Calculated properties

HSE06 predicts that an H-containing As vacancy near the interface of Al₂O₃ on an As-terminated GaAs(001) surface (top interface Al₂O₃/GaAs(001) with As termination, no. 1, 0.7 Å on the GaAs side) (remark: one site in one model; its depth differs with its charge) has a net spin magnetic moment in charge state +2 of 0.00 Bohr magnetons, a shortest bond length of the H atom, to Al, charge state +2 of 1.724 Å and an IAO partial charge on H (charge state +2) of -0.23 e.

HSE06 predicts that near-interface N_O in an a-Al₂O₃/a-InGaZn₄O₇ stack (d = 0.0 Å from interface 1 into a-Al₂O₃, first shell 2 Al / 2 Zn) (remark: one site in one model) has a net spin magnetic moment in charge state +2 of 1 Bohr magnetons, a shortest bond length of the N atom, to O, charge state +2 of 1.361 Å, an IAO partial charge on N (charge state +2) of -0.47 e and a largest Hirshfeld-projected spin on any one atom, an N atom, charge state +2 of 0.66 Bohr magnetons.

HSE06 predicts that interstitial H near the interface of amorphous Al2O3 on ZnO(11-20) (0.8 Å into ZnO from interface 1, bonded to 1 O in charge state +1 and to 2 Zn in charge state -1) (remark: one site in one model) has a net spin magnetic moment in charge state -1 of 0.00 Bohr magnetons, a shortest bond length of the H atom, to Zn, charge state -1 of 1.608 Å and an IAO partial charge on H (charge state -1) of -0.59 e.

HSE06 gives two P-for-Se substitutions on adjacent sites of one Se plane in free-standing 2H-phase monolayer WSe₂ (remark: such sites, shapes and spins missed their lab check) a M_tot (spin only, q = +1) of 1 Bohr magnetons, a M_tot (spin only, q = -1) of 1 Bohr magnetons and a M_tot (spin only, q = -2) of 0.0 Bohr magnetons.

HSE06 predicts that V_O–H complex near the a-HfO₂/a-Al₂O₃ interface (at a depth of 5.0 Å in amorphous Al₂O₃ from interface 1) (remark: one site in one model; the passivant doesn't stay bonded at the defect; its depth differs with its charge) has a net spin magnetic moment in charge state +3 of 0.00 Bohr magnetons, a shortest bond length of the H atom, to O, charge state +3 of 0.968 Å and an IAO partial charge on H (charge state +3) of 0.40 e.

HSE06 predicts that an O vacancy near the interface of Hf₀.₅Zr₀.₅O₂/SiO₂ on the (001) surface of Si (site bound to 3 Hf in a-Hf₀.₅Zr₀.₅O₂, 1.7 Å away from interface 2, the first between SiO₂ and Hf₀.₅Zr₀.₅O₂) (remark: one site in one model) has a net spin magnetic moment in charge state +2 of 0.00 Bohr magnetons and a R_min(Hf-Hf) across the vacancy (charge +2) of 3.59 Å.

HSE06 gives interstitial O near the interface of amorphous HfO2 on amorphous InGa3Zn2O8 (0.0 Å into the amorphous HfO2 from interface 2, bonded to 2 O at charge +2, bonded to 2 Hf + 1 In + 1 Zn at charge -2) (remark: one site in one model; the defect moves or rebonds away from this site) a net spin magnetic moment in charge state -1 of 1 Bohr magnetons, a shortest bond length of the O atom, to Zn, charge state -1 of 1.973 Å, an IAO partial charge on O (charge state -1) of -0.86 e and a largest Hirshfeld-projected spin on any one atom, an O atom, charge state -1 of 0.70 Bohr magnetons.

HSE06 gives V_As + F near the Al₂O₃/In₀.₅Ga₀.₅As(001) interface with cation termination (interface 1 (cation-terminated upper (001) face of In₀.₅Ga₀.₅As under Al₂O₃), 2.0 Å into In₀.₅Ga₀.₅As) (remark: one site in one model) a net spin magnetic moment in charge state 0 of 0.00 Bohr magnetons, a shortest bond length of the F atom, to Ga, charge state 0 of 1.868 Å and an IAO partial charge on F (charge state 0) of -0.53 e.

HSE06 gives interstitial O near the orthorhombic HfO₂(100)/amorphous SiO₂ interface (distance to interface 1 = 1.2 Å, in a-SiO₂, CN(O) = 2 at q = +2, CN(Hf) = 1 and CN(Si) = 1 at q = -2) (remark: one site in one model) a net spin magnetic moment in charge state -1 of 1 Bohr magnetons, a shortest bond length of the O atom, to Si, charge state -1 of 1.647 Å, an IAO partial charge on O (charge state -1) of -0.50 e and a largest Hirshfeld-projected spin on any one atom, an O atom, charge state -1 of 0.86 Bohr magnetons.

HSE06 gives interstitial O near the interface of SiO2 on Si(110) (4.8 Å into the amorphous SiO2 from interface 1, bonded to 2 Si at charge 0, bonded to 2 Si at charge -2) (remark: one site in one model; the defect moves or rebonds away from this site; its depth differs with its charge) a net spin magnetic moment in charge state -2 of 0.00 Bohr magnetons, a shortest bond length of the O atom, to Si, charge state -2 of 1.638 Å and an IAO partial charge on O (charge state -2) of -0.93 e.

HSE06 gives V_O–N complex near the a-HfO₂/a-In₂O₃ interface (at a depth of 2.0 Å in amorphous HfO₂ from interface 1) (remark: one site in one model; the passivant doesn't stay bonded at the defect) a net spin magnetic moment in charge state +5 of 0.00 Bohr magnetons, a shortest bond length of the N atom, to O, charge state +5 of 1.238 Å and an IAO partial charge on N (charge state +5) of 0.34 e.

HSE06 predicts that an O vacancy with 2 N in place of 2 O beside it near the interface of amorphous Al2O3 on bixbyite In2O3(001) (distance to interface 1: 0.0 Å, bixbyite In₂O₃ side) (remark: one site in one model; involves a charge at which two N have bonded as N2 or its anion) has a net spin magnetic moment in charge state +5 of 1 Bohr magnetons and a largest Hirshfeld-projected spin on any one atom, an In atom, charge state +5 of 0.42 Bohr magnetons.

HSE06 gives a near-interface Si vacancy in Si₄O₅N₂/Si(001) (site with 4 bonded Si neighbours, 7.7 Å into Si from interface 1) (remark: one site in one model) a net spin magnetic moment in charge state +1 of 1 Bohr magnetons, a R_min(Si-Si) across the vacancy (charge +1) of 2.84 Å and a largest Hirshfeld-projected spin on any one atom, an Si atom, charge state +1 of 0.47 Bohr magnetons.

HSE06 predicts that an interface-adjacent H interstitial in the Al₂O₃/Al₀.₂₅Ga₀.₇₅N(0001) heterostructure (a-Al₂O₃ on N-face Al₀.₂₅Ga₀.₇₅N(000-1), interface 2, 2.1 Å into the a-Al₂O₃, 1 O neighbours for q = +1, 2 Al for q = -1) (remark: one site in one model) has a net spin magnetic moment in charge state +1 of 0.00 Bohr magnetons, a shortest bond length of the H atom, to O, charge state +1 of 0.979 Å and an IAO partial charge on H (charge state +1) of 0.38 e.

HSE06 gives Si on Ga's site near the interface of amorphous SiO2 on amorphous InGaZnO4 (3.0 Å into the amorphous InGaZnO4 from interface 2, at a site bonded to 4 O) (remark: one site in one model) a net spin magnetic moment in charge state +1 of 0.00 Bohr magnetons, a shortest bond length of the Si atom, to O, charge state +1 of 1.635 Å and an IAO partial charge on Si (charge state +1) of 1.67 e.

HSE06 predicts that HfO₂/Ge(001) interface with a nearby oxygen vacancy (HfO₂/Ge(001) interface 1 (upper Ge face), 3.4 Å into the a-HfO₂, site coordinated by 3 Hf) (remark: one site in one model; the defect moves or rebonds away from this site) has a net spin magnetic moment in charge state 0 of 0.00 Bohr magnetons and a R_min(Hf-Hf) across the vacancy (charge 0) of 3.91 Å.

HSE06 predicts that O interstitial near the amorphous ZrO₂/amorphous Al₂O₃ interface (d = 3.2 Å from interface 2 into a-ZrO₂, bonding: 2 O (q = +2), 3 Zr (q = -2)) (remark: one site in one model) has a net spin magnetic moment in charge state 0 of 0.00 Bohr magnetons, a shortest interatomic distance from the O atom to a bonded neighbor, O, charge state 0 of 1.468 Å and an IAO partial charge on O (charge state 0) of -0.45 e.

HSE06 predicts that a V_O–H pair near the amorphous Al₂O₃/β-Ga₂O₃(-201) heterointerface (at a depth of 5.0 Å in amorphous Al₂O₃ from interface 1) (remark: one site in one model) has a net spin magnetic moment in charge state +1 of 0.00 Bohr magnetons, a shortest bond length of the H atom, to Al, charge state +1 of 1.654 Å and an IAO partial charge on H (charge state +1) of -0.24 e.

HSE06 gives H_i in the interface region of HfO₂ on Ga-terminated GaAs(001) (2.5 Å into the GaAs from interface 2, the lower cation-terminated (001) face of GaAs against HfO2, bonded to 1 As at charge +1, bonded to 1 Ga at charge -1) (remark: one site in one model) a net spin magnetic moment in charge state -1 of 0.00 Bohr magnetons, a shortest bond length of the H atom, to Ga, charge state -1 of 1.642 Å and an IAO partial charge on H (charge state -1) of -0.18 e.

HSE06 gives O interstitial near the amorphous Al₂O₃/amorphous InGa₃Zn₂O₈ interface (0.2 Å deep in amorphous Al₂O₃ measured from interface 1, +1 state with 1 Ga and 1 O neighbours, -2 state with 2 Ga and 1 Zn neighbours) (remark: one site in one model; its depth differs with its charge) a net spin magnetic moment in charge state -2 of 0.00 Bohr magnetons, a shortest bond length of the O atom, to Ga, charge state -2 of 1.843 Å and an IAO partial charge on O (charge state -2) of -0.93 e.

HSE06 gives OH substituting for Te in freestanding monolayer 2H-WTe₂ (remark: the same atoms are lower as another defect; such sites, shapes and spins missed their lab check) a M_tot (spin only, q = +1) of 0.0 Bohr magnetons and a M_tot (spin only, q = 0) of 1 Bohr magnetons.

HSE06 predicts that an O vacancy near the interface of amorphous La2O3 on amorphous SiO2 (5.8 Å into the amorphous SiO2 from interface 2, at a site bonded to 2 Si) (remark: one site in one model) has a net spin magnetic moment in charge state 0 of 0.00 Bohr magnetons and a R_min(Si-Si) across the vacancy (charge 0) of 2.49 Å.

HSE06 predicts that O interstitial near the amorphous Al₂O₃/amorphous InGaZnO₄ interface (d = 5.0 Å from interface 2 into a-Al₂O₃, bonding: 1 O (q = +2), 3 Al (q = -2)) (remark: one site in one model; its depth differs with its charge) has a net spin magnetic moment in charge state +2 of 2 Bohr magnetons, a shortest interatomic distance from the O atom to a bonded neighbor, O, charge state +2 of 1.195 Å, an IAO partial charge on O (charge state +2) of 0.07 e and a largest Hirshfeld-projected spin on any one atom, an O atom, charge state +2 of 0.92 Bohr magnetons.

HSE06 predicts that interstitial H near the amorphous SiO₂/β-Ga₂O₃(-201) interface (5.2 Å into the β-Ga2O3 from interface 1, bonded to 1 O at charge +1, bonded to 1 Ga at charge -1) (remark: one site in one model) has a net spin magnetic moment in charge state -1 of 0.00 Bohr magnetons, a shortest bond length of the H atom, to Ga, charge state -1 of 1.533 Å and an IAO partial charge on H (charge state -1) of -0.15 e.

HSE06 predicts that the nitrogen-vacancy–hydrogen complex near the interface of Al₂SiO₅-capped GaN(0001) (N-face GaN(000-1)/Al₂SiO₅, interface no. 2, 0.8 Å on the GaN side) (remark: one site in one model; its depth differs with its charge) has a net spin magnetic moment in charge state -1 of 1 Bohr magnetons, a shortest bond length of the H atom, to Si, charge state -1 of 1.447 Å, an IAO partial charge on H (charge state -1) of -0.21 e and a largest Hirshfeld-projected spin on any one atom, an Ga atom, charge state -1 of 0.21 Bohr magnetons.

r2SCAN gives an additional Sr atom dissolved in a-SiC:H (42% H) (charge state 0, ground-state site in each structural model, averaged over models) (remark: the glass is a bond-switching model) a total spin moment M_tot of 0.0 Bohr magnetons.

HSE06 gives a Si dangling bond (backed by two C and one N) with added F near the interface of nitrided SiO2 on 4H-SiC(11-20) (0.7 Å into the 4H-SiC from interface 1) (remark: one site in one model) a net spin magnetic moment in charge state 0 of 0.00 Bohr magnetons, a shortest bond length of the F atom, to Si, charge state 0 of 1.589 Å and an IAO partial charge on F (charge state 0) of -0.53 e.

HSE06 gives a Ga vacancy near the interface of SiO2 on the polar faces of GaN (6.0 Å into the GaN from interface 1, the Ga face, (0001), of GaN against SiO2, at a site bonded to 4 N) (remark: one site in one model; the defect moves or rebonds away from this site) a net spin magnetic moment in charge state +2 of 1 Bohr magnetons, a R_min(N-N) across the vacancy (charge +2) of 1.41 Å and a largest Hirshfeld-projected spin on any one atom, an N atom, charge state +2 of 0.43 Bohr magnetons.

HSE06 gives Fe on N's site in free-standing monolayer h-BN (remark: such sites, shapes and spins missed their lab check) a M_tot (spin only, q = +2) of 3 Bohr magnetons, a d(Fe–B) to the nearest neighbour at q = +2 of 2.11 Å, a Q_B(Fe) at q = +2 of 0.48 e, a M_tot (spin only, q = +1) of 2 Bohr magnetons, a d(Fe–B) to the nearest neighbour at q = +1 of 1.98 Å and a Q_B(Fe) at q = +1 of 0.14 e.

HSE06+D3(BJ) predicts that an O-vacancy–2F complex near the interface of an amorphous SiO₂ overlayer on monolayer MoS₂ (at a depth of 1.8 Å in amorphous SiO₂ from interface 1) (remark: one site in one model) has a net spin magnetic moment in charge state 0 of 0.00 Bohr magnetons.

r2SCAN gives an added rhodium atom in amorphous SiOₓ at x = 1.5 (charge state +1, ground-state site in each structural model, averaged over models) (remark: the glass is a bond-switching model) a total spin moment M_tot of 0.0 Bohr magnetons.

HSE06 gives O vacancy in the vicinity of the a-HfO₂/a-La₂O₃ interface (d = 0.5 Å from interface 1 into a-La₂O₃, first shell 1 Hf / 3 La) (remark: one site in one model) a net spin magnetic moment in charge state -2 of 0.00 Bohr magnetons and a R_min(La-La) across the vacancy (charge -2) of 3.32 Å.